Computed values

formula  symmetry  system  functional  remark  result
model native oxide of Mo: a-MoO3, 4.1 OH nm⁻²  -  reaction MoOCl4 → MoOCl3* + Cl*, 1.46 nm² cell, gas at 10 Pa  transition-state theory on r2SCAN+rVV10  this method missed its lab check on sticking probabilities; from a constrained structure, not a true saddle; one patch of a glass that a learned potential made; the product can fall back, so it assumes a further step that takes 1 s; with estimated vibrations  lg(r_net / s⁻¹) per site, competing pathways excluded, T = 150 °C -2.7; lg(r_net / s⁻¹) per site, competing pathways excluded, T = 250 °C -4.8; lg(r_net / s⁻¹) per site, competing pathways excluded, T = 350 °C -6.3; lg(r_net / s⁻¹) per site, competing pathways excluded, T = 450 °C -7.3
AlF2 on Al/Rh-terminated RhAl(110)  -  -  r2SCAN+rVV10//rev-vdW-DF2  the same calculation in rev-vdW-DF2 missed its lab check  energy of formation from Al(s), HF(g) and H2(g) -4.56 eV
a-InGaZnO4 (low density, 5.24 g/cc)  -  O atom (bonded to 2 In and 1 Ga; 2.73 Å from the defect) at an O vacancy holding two H (charge 0; as two H on metals; the missing O was bonded to 1 In, 1 Ga and 1 Zn; nearest metals Ga at 1.7 Å, Zn at 1.8 Å, In at 2.7 Å, Zn at 2.8 Å and In at 3.5 Å)  r2SCAN  not checked against measurements; a learned potential made the glass; with the core hole its sign may differ  O 1s binding energy shift in the initial-state approximation, relative to the O mean in the pristine film 0.04 eV; initial-state O 1s core-level binding energy shift relative to the same atom in the defect-free structure 0.17 eV
fourth intermediate in the aqueous cleavage of the Si-N bond of Si(NH2)3-NH2 (a cluster model of silicon nitride) by HF with acetic acid  -  3 further explicit waters, etchant at 1 mol/L, its parts already together, associative path; at this point: adduct  ωB97M-V/SMD//B3LYP-D4  -  Wiberg index of the scissile Si–N bond to the leaving group 0.43; IAO charge on the central Si atom 1.76 e; intrinsic atomic orbital (IAO) charge of the departing nitrogen -0.75 e
amorphous mixed oxide of indium, gallium and zinc in the atomic proportions 10:1:1  -  O atom (neighbours In at 2.09 Å (which has 5 O), In at 2.15 Å (5 O), In at 2.31 Å (5 O), In at 2.51 Å (5 O); 2.47 Å from the defect) at an O vacancy (charge +2; the missing O was bonded to 4 In; nearest metals In at 2.2 Å, In at 2.5 Å, In at 2.6 Å, In at 2.6 Å and In at 3.7 Å), 1 eV broadening, energy scale calibrated to ZnO's measured peak  r2SCAN with half a core hole  not checked against measurements; a learned potential made the glass  σ_peak (O K-edge absorption, 1st of 3 peaks) 1.24 Mb; maximum cross-section σ_max of O K-edge absorption peak 2 of 3 0.79 Mb; σ_abs at the 3rd of 3 O K-edge peaks 0.56 Mb
Al3Ta (tantalum trialuminide)  I4/mmm, #139  Al–Ta vacancy pair, D022 structure  RPBE  the same calculation in r2SCAN missed its lab check on diffusion in compounds  effective E_f of the defect in stoichiometric material at 300 °C 2.42 eV
cyclo[CH(CH2CH3)CH2CH2CH2CH2]* → cyclo[C(CH2CH3)CH2CH2CH2CH2]* + H* on Rh(111)  -  -  r2SCAN+rVV10//rev-vdW-DF2  not checked against measurements; the slab's lower magnetic state isn't used  reaction energy with each species adsorbed separately 0.07 eV
wurtzite indium(III) nitride  P6_3mc, #186  Ni-on-In substitution (Ni_In)  r2SCAN with HSE06 band edges  an unsure finite-size correction; less sure for a partly filled d or f shell; a charge may not be stable; this method missed its lab check  (3+/0) transition level above the valence band 0.17 eV; (3+/0) transition level below the conduction band 0.51 eV
wurtzite gallium(III) nitride  P6_3mc, #186  Mn–vacancy complex (Mn_Ga–V_Ga), net spin 4 μB at charge +1 and 5 μB at charge 0  DD-r2SCAN  the spin is unsure; such barriers missed their lab check, and real ones can be far lower  ΔE_b for e⁻ capture (Marcus), initial charge state +1 1.20 eV; Marcus-theory energy barrier to hole capture, initial charge 0 0.05 eV
gaseous MoI2  -  name: molybdenum diiodide  PBE0-D3(BJ)//ωB97X-D3(BJ)  not checked against measurements; probably a little low, as the bonds to iodine come out too short  vertical electron affinity 2.17 eV; vertical detachment energy of the anion 2.88 eV
gas-phase oxidative addition Pt(CH3)2(cod) + Si2H6 → Pt(SiH3)2(CH3)2(cod)  -  cod: 1,5-cyclooctadiene  r2SCAN-D4//ωB97X-D3(BJ)  the same calculation in ωB97M-V missed its lab check on transition metals' reaction enthalpies  ΔH_rxn at 298 K -28.3 kJ/mol
wurtzite ZnO doped with 50% Mg on the cation sites  -  (0001) film at -2% biaxial strain, one quasi-random Zn24Mg24O48 cell  PBEsol  not checked against measurements  basal-plane static dielectric constant at fixed strain 7.09; static dielectric constant along c at fixed strain 7.89
amorphous SiO2 slab terminated with OH at an areal density of 4.1 nm⁻²  -  etch step (*O)3SiF + CHF3(g) → (*O)2SiF2 + *OCHF2 (CHF3 breaking the Si-O back bond), at the Si that starts bonded to F at 1.58, O at 1.60, O at 1.61 and O at 1.63 Å, whose 1.63 Å bond breaks, 1.45 nm² cell  r2SCAN+rVV10  one patch of a glass that a learned potential made; one site of one small amorphous model; the reference surface relaxed to a lower form; the surface is metastable, as it has a lower form  E_HOMO (slab, before reaction, vs. vacuum) -8.31 eV; LUMO level of the slab before the etch step (E_vac = 0) -2.10 eV; outward supercell dipole with surface-bound products minus that of the starting surface 0.00 e Å
reactant complex of the gas-phase abstraction Pt(MeCp)(CH3)3 + H → Pt(cyclo[C(CH2)CHCHCHCH])(CH3)3 + H2  -  doublet  PW6B95-D3(BJ)//ωB97X-D3(BJ)  not checked against measurements  enthalpy relative to the separated reactants at 298 K 0.8 kJ/mol
amorphous mixed oxide of indium, gallium and zinc in the atomic proportions 1:3:6  -  11 O atoms (those within 4 Å of the defect) at interstitial H (charge -1; as H on metal; nearest metals Zn at 1.6 Å, Zn at 1.7 Å, Zn at 2.7 Å, Zn at 3.0 Å and Zn at 3.0 Å)  r2SCAN  not checked against measurements; a learned potential made the glass; usually not the lowest form at this charge; without the cell's charged background, about 0.2 eV higher per unit of positive charge  average initial-state O 1s BE shift vs. the same atoms in the defect-free cell -0.19 eV
wurtzite AlN with 16.7% Zn and 16.7% Ti on the cation sublattice  -  stress-free, one quasi-random Al32Zn8Ti8N48 cell, single domain  LDA  not checked against measurements  elastic constant C11 336 GPa; elastic constant C12 149 GPa; elastic constant C13 130 GPa; elastic constant C33 286 GPa; elastic constant C44 92 GPa
elementary reaction SiH* → H* + Si* on the Si-terminated (011) surface of IrSi in the b < a < c axis setting  -  -  r2SCAN+rVV10//rev-vdW-DF2  the same calculation in rev-vdW-DF2 missed its lab check; no saddle, as the path falls straight to the products  energy barrier of the proposed pathway from the adsorbed reactant 0.41 eV
Ru(acac) adsorbed on Ru(10-11)  -  acac: acetylacetonate  RPBE//rev-vdW-DF2  the same calculation in rev-vdW-DF2 missed its lab check; close to its periodic image, so may depend on the cell's size  ΔE_f [Ru(s), CH4(g), H2O(g), H2(g) reference] 6.53 eV
elementary step Ti(C2H4)F3* → TiF3* + C2H4* on Al-terminated γ-phase TiAl(110)  -  -  optB88-vdW//rev-vdW-DF2  this method puts whole depositions too far uphill  reaction energy with each species adsorbed separately 0.79 eV
rhombohedral antimony tritelluride  R-3m, #166  C-on-Sb substitution (C_Sb), with the pure elements as reservoirs  rev-vdW-DF2 with HSE06 band edges  an unsure finite-size correction; not checked against measurements  formation energy (E_F = E_g/2) 4.09 eV; equilibrium charge state for a mid-gap Fermi level -1 e
amorphous mixed oxide of indium, gallium and zinc in the atomic proportions 5:1:3  -  In atom (bonded to 6 O; 3.85 Å from the defect) at interstitial H (charge -1; as H on metal; nearest metals Zn at 1.7 Å, In at 1.8 Å, Zn at 2.6 Å, Zn at 3.1 Å and Ga at 3.2 Å)  r2SCAN  such values missed their lab check, which had only other elements; a learned potential made the glass; usually not the lowest form at this charge  nuclear quadrupole interaction constant C_Q(¹¹⁵In) 153 MHz; η_Q 0.31
the gas-phase dissociative electron attachment e⁻ + SiMe2(NEtMe) → SiMe2 + NEtMe⁻  -  -  B2GP-PLYP-D3(BJ)//ωB97X-D3(BJ)  not checked against measurements  thermochemical threshold at 0 K 2.37 eV
the aqueous cleavage of the Si-O bond of Si(OSiH3)(OH)2-OSiH3 (a cluster model of SiO2) by OH⁻  -  3 further explicit waters, etchant at 1 mol/L, associative path  B3LYP-D4/C-PCM  this method missed its lab check  free energy difference at 25 °C between the two points that fix the ωB97M-V barrier (upper minus lower) 72.9 kJ/mol
NH2/NH-terminated amorphous Si3N4 (4.3 NH2/nm², 4.3 NH/nm²)  -  reaction N-H* + GeH4 → N-GeH3* + H2, 1.16 nm² cell, gas at 10 Pa  transition-state theory on r2SCAN+rVV10  this method missed its lab check on sticking probabilities; its edge-sharing tetrahedra may be unusually reactive; one patch of a glass that a learned potential made; the slab has a lower form  lg(r_net / s⁻¹) per site, competing pathways excluded, T = 150 °C -18.5; lg(r_net / s⁻¹) per site, competing pathways excluded, T = 250 °C -14.8; lg(r_net / s⁻¹) per site, competing pathways excluded, T = 350 °C -12.3; lg(r_net / s⁻¹) per site, competing pathways excluded, T = 450 °C -10.4
aqueous cleavage of the Ge-Ge bond of GeH2(GeH3)-GeH3 (a cluster model of germanium) by HF with HCl  -  3 further explicit waters, etchant at 1 mol/L, its parts already together, an alternative to the lowest path found, dissociative path  LC-ωPBE-D3(BJ)/SMD//B3LYP-D4  this method missed its lab check; rough, as a constrained structure stands in for a saddle; ωB97M-V's barriers for Ge and SiGe are far above those from measured etch rates  overall free-energy barrier ΔG‡ (25 °C, largest climb from the reactants or any earlier minimum) 179.9 kJ/mol
aqueous cleavage of the Si-B bond of SiH2(OH)-BH3⁻ (a cluster model of boron-doped silicon) by HF  -  3 further explicit waters, etchant at 1 mol/L, direct path with no adduct  DLPNO-CCSD(T)/CBS//B3LYP-D4 plus ωB97M-V/SMD solvation  this method missed its lab check; no saddle was found, so a constrained structure stands in for it  Gibbs energy of the second transition state relative to the separated reactants (Si-F forms and Si-B breaks, 25 °C) 48.7 kJ/mol
Ge(111):H (1 H per top Ge)  -  etch step (*Ge)SiHF2 + H2O(g) → *GeH + SiHF2(OH)(g) (H2O breaking the last Si-Ge back bond), 1.25 nm² cell  HSE06-D3(BJ)//r2SCAN+rVV10 with a ωB97M-V cluster correction  not checked against measurements  reactant adsorption energy (negative if bound) -0.25 eV; ΔE_rxn with reactants and products at infinite separation -0.87 eV; reaction energy from separated reactants to adsorbed products -1.08 eV; E_des of the gaseous product 0.21 eV
Mo self-diffusion along the coincidence interface of Mo(110) with N-terminated wurtzite AlN(000-1)  -  matched at 6:5 surface cells, rotated by 19.5°, AlN strained by 1.4% and -0.6%  RPBE  the same calculation in r2SCAN missed its lab check; an idealized interface  Mo vacancy migration energy along [-111] 1.19 eV; Mo vacancy migration energy along [1-12] 1.19 eV; energy barrier for migration of molybdenum self-interstitials parallel to [-111] 0.53 eV; energy barrier for migration of molybdenum self-interstitials parallel to [1-12] 0.98 eV
YPt2Si2  I4/mmm, #139  r2SCAN structure  PBEsol  -  average carrier speed at the Fermi level 5.87 ×10⁵ m/s
pristine NiAl(110)  -  I atom (bonded to Si, and to Ni of the surface) of intact adsorbed SiI4, coverage 1.08 per nm²  PBEsol ΔSCF on r2SCAN+rVV10 geometries  not checked against measurements; at best metastable, as a reacted form is lower  ΔBE(I 3d5/2) vs. I bonded to Si in SiI4(g) (adsorbate-free surface work function Φ added) -1.52 eV
gas-phase fragmentation of the MgH(OH)⁻ anion to Mg(OH)⁻ and atomic hydrogen  -  -  ωB97M-V//ωB97X-D3(BJ)  not checked against measurements  dissociation energy D_0 1.94 eV
pristine copper (111) substrate  -  surface Cu atom (bonded to 9 Cu, and to Si of the adsorbate; level with the adsorbate-free surface's top heavy atom; one of 3 alike) beside reacted SiCl2 (split into ClSi (on Cu) and Cl (on Cu)), coverage 1.14 per nm²  RPBE ΔSCF on r2SCAN+rVV10 geometries  its lab check passed, but had no case like this; other products may be lower  E_B(Cu 2p3/2) (E_F = 0, calibrated to one experimental line) 933.08 eV; ΔBE(Cu 2p3/2) vs. the substrate peak 0.27 eV